DFT results

| formula | symmetry | case | functional | remark | surface energy γ [J m-2] |
|---|---|---|---|---|---|
| Co-Pt-Cu compound Co2Pt2Cu | Imm2 | (010)-oriented surface, 3.6 Å film | HSE06 hybrid DFT | doubtful: it includes the strain energy of another functional's geometry | 1.62 |
| La2RhPdGe4 (lanthanum rhodium palladium germanide) | Amm2 | (110)-oriented surface, 4.6 Å film | MACE-MPA-0 (machine-learned potential) | - | 0.99 |
| Ti-Co-Cu compound Ti6CoCu5 | Cmm2 | (010)-oriented surface, 12.9 Å film | HSE06 hybrid DFT | doubtful: it includes the strain energy of another functional's geometry | 1.78 |
| ordered In0.75Ga0.25N(11-20) slab | R-3m | 6.4 Å film | PET-MAD-S 1.6 (machine-learned potential) | - | 1.54 |
| Y-Sc-Al compound Y3ScAl4 | P4/mmm | (110)-oriented surface, 7.4 Å film | r2SCAN meta-GGA | - | 1.25 |
| Hf-Au-Cu compound Hf2Au3Cu | P4mm | (110)-oriented surface, 7.4 Å film | HSE06 hybrid DFT | doubtful: it includes the strain energy of another functional's geometry | 1.30 |
| Rh-Pd compound Rh5Pd | P4/mmm | (110)-oriented surface, 3.8 Å film | vdW-DF | doubtful: it includes the strain energy of another functional's geometry | 2.11 |
| NbSi (niobium silicide) | P2_13 | (001)-oriented surface, 10.0 Å film | vdW-DF-cx | doubtful: it includes the strain energy of another functional's geometry | 2.30 |
| Ba-Cu-In compound Ba3CuIn | C2/m | (110)-oriented surface, 8.4 Å film | r2SCAN meta-GGA | - | 0.35 |
| HgCs2ClBr3(100) slab | Immm | 8.2 Å film | PET-OMAD-S+D3(BJ) (machine-learned potential) | - | 0.28 |
| beryllium diphosphide(001) slab | P4_12_12 | 12.7 Å film | GGA-PBEsol | - | 0.88 |
| Sr-Y-In compound SrY4In5 | P4/mmm | (110)-oriented surface, 8.0 Å film | HISS | doubtful: it includes the strain energy of another functional's geometry | 0.83 |
| copper(II) tantalate(100) slab | P-1 | 3.6 Å film | r2SCAN+rVV10 | not the ground state; doubtful: it includes the strain energy of another functional's geometry | 0.91 |
| HgCd4S3Te2(010) slab | Cm | 4.3 Å film | BLYP | doubtful: it includes the strain energy of another functional's geometry | 0.17 |
| Ti-Al compound Ti2Al5 | C2/m | (100)-oriented surface, 5.7 Å film | GGA-PBEsol | - | 1.99 |
| PdGaO2 (palladium gallium oxide) | R-3m | (11-20)-oriented surface, 13.2 Å film | N12 | doubtful: it includes the strain energy of another functional's geometry | 1.19 |